SrPdNiGa5 (space group Imm2) / HSE12s / computed band gap E_g 0.00 eV
In4AlP4Sb (space group Cm) / PBEsol (remark: doubtful: it relaxed to a cell whose proportions differ from the given one's by over 8%) / heat of formation -0.19 eV per atom
ordered In0.75Ga0.25P0.5Sb0.5 (space group R3m, #160), neutral Ga-on-In antisite defect (Ga_In) (next to 4 P), 32-atom cell, chemical potentials of the pure elements / MACE-MPA-0 (machine-learned potential) / defect formation enthalpy ΔH_f -0.01 eV
ordered NbW2.5Mo2.5 (space group C2/m, #12), Re substituting for W (Re_W) (next to 3 Mo, 2 Nb and 3 W), 20% Re doping / MS2 / D(E) averaged from about 0.4 eV below to about 0.4 eV above E_F 0.498 states/eV per atom
SnTi4C2Se (space group P-6m2, #187), neutral Ti-on-Sn antisite defect (Ti_Sn), 32-atom cell, chemical potentials of the pure elements / r²SCAN / defect formation enthalpy ΔH_f 1.35 eV
Fe2RuCa2BaO9 (space group P3m1, #156) / SevenNet-0 (machine-learned potential) / maximum zone-centre vibrational frequency of the computational cell 674.6 cm⁻¹
skippenite (Bi2Se2Te), Cd substituting for Bi (Cd_Bi), substituted fraction x = 1/14 / r2SCAN+rVV10 / energy of substitution 0.30 eV
W2TaTi(110) (space group F-43m, #216), 11.2 Å thin film / HSE06 (remark: doubtful: it includes the strain energy of another functional's geometry) / surface energy per unit area 2.82 J/m²
Ba4Ag2O (space group P21/m) / PBEsol (remark: without LO-TO splitting) / highest phonon wavenumber at q = 0 (without LO–TO splitting) 292 cm⁻¹
Ga2In2BAs5 (space group R3m, #160) / LDA / D(E) averaged from about 0.4 eV below to about 0.4 eV above E_F 0.060 states/eV per atom
Fe11Si5 (space group Pm-3m, #221), Sb substituting for Si (Sb_Si) (site 2 of 3), substituted fraction x = 1/10 / optB86b-vdW / D(E) averaged from about 0.4 eV below to about 0.4 eV above E_F 0.802 states/eV per atom / net spin magnetic moment per cell 25.25 Bohr magnetons / largest local magnetic moment (spin contribution) 2.579 Bohr magnetons
Pt5In, (010) film, about 8 Å thick ({110} on the underlying cubic axes), with Au for the outermost Pt / PBEsol / D(E) averaged from about 0.2 eV below to about 0.2 eV above E_F 0.662 states/eV per atom
ordered Mg0.75Hg0.25Se (space group Pmn2_1, #31), Au substituting for Hg (Au_Hg), substituted fraction x = 1/4 / PBEsol / energy of substitution 1.66 eV
Ga3CoLa3Ge2 (space group P31m, #157) / r²SCAN / a 7.285 angstrom / c-axis lattice parameter 4.332 angstrom
Pd3Mo2 (space group I4/mmm, #139) / PBEsol / heat of formation -0.08 eV per atom
Y3AsS2 (space group P-3m1), (10-10) surface, 3.4 Å film / r²SCAN / mean distance to the closest neighbouring atom 2.627 angstrom / film thickness (nucleus to nucleus) 3.069 angstrom / min. internuclear distance 2.577 angstrom
GaTa2C MAX phase (space group P6_3/mmc, #194), Cr substituting for Ta (Cr_Ta), substituted fraction x = 1/16 / PET-OMat-S (machine-learned potential) / energy of substitution 1.05 eV
TiIn2CaO6 (space group R3, #146), neutral Ti-on-In antisite defect (Ti_In) (site 1 of 2), 40-atom cell, chemical potentials of the pure elements / MACE-MPA-0 (machine-learned potential) / defect formation enthalpy ΔH_f -4.40 eV
Zr7C2N5 (space group C2/m, #12), neutral N-on-C antisite defect (N_C), 42-atom supercell / r2SCAN+rVV10+SOC / D(E) averaged from about 0.4 eV below to about 0.4 eV above E_F 0.281 states/eV per atom
InAu4Sc5(101) (space group P4/mmm, #123), 13.2 Å thin film / PBEsol / work function Φ 3.75 eV
Ag2Au4Pd5(010) (space group P-1, #2), 9.6 Å thin film / HSEsol / work function Φ 5.14 eV
Si6GeSn5 (space group Cm), neutral Si vacancy (site 4 of 6), 36-atom cell / r2SCAN+rVV10 / D(E) averaged from about 0.4 eV below to about 0.4 eV above E_F 0.177 states/eV per atom
Mg3ZnO4 (space group Cm), Li substituting for Mg (site 1 of 3), 1 in 12 / PBEsol / energy of substitution 3.58 eV
ordered Na0.75Li0.25CaTlSn (space group P-43m, #215) / PBEsol / heat of formation -0.42 eV per atom
Al2FeMn(110) (space group Cmcm, #63), 4.1 Å thin film / PBEsol / D(E) averaged from about 0.2 eV below to about 0.2 eV above E_F 0.684 states/eV per atom / spin polarisation of the electronic states near the Fermi level -29.25 % / largest local magnetic moment (spin contribution) 2.854 Bohr magnetons
In2SiS3 (space group P-1, #2), atomically thin sheet, number of layers: 3 / rVV10 / directionally averaged hole effective mass (harmonic mean) 2.318 m0
BiAg5Mg4 (space group P4/mmm, #123) / PBEsol / incompressibility 73 GPa
Al3Rh2Ti (space group P4/mmm, #123) / HSE06 / D(E) averaged from about 0.2 eV below to about 0.2 eV above E_F 0.312 states/eV per atom
Pt5Mo (space group P-62m, #189) / MEAM (force field) / lowest Γ-point phonon frequency excluding acoustic modes (imaginary reported as negative) 73.60 cm⁻¹
ordered MnP0.25Sb0.5As0.25 (space group Pm, #6) / r²SCAN (remark: doubtful: it relaxed to a cell whose proportions differ from the given one's by over 8%) / computed band gap E_g 0.00 eV
ordered LiTaSe1.5S0.5 (space group P3m1, #156), P substituting for Se (P_Se) (site 3 of 3), substituted fraction x = 1/12 / PET-OMAD-S (machine-learned potential) / energy of substitution 0.50 eV
Pt2In3 (space group P-3m1), Al substituting for Pt, 1 in 12 / HSE06 / D(E) averaged from about 0.4 eV below to about 0.4 eV above E_F 0.202 states/eV per atom